Formula & Symmetry & Case & Theory & ML-potential diffusion barrier for interstitial silver along the most favourable path [eV] \\
\hline
In$_2$(CN$_2$)$_3$ & P312, #149 & ion: Ag, by: interstitial, directions: 1 & a learned potential (on structures that it relaxed and DFT didn't) & 2.20 \\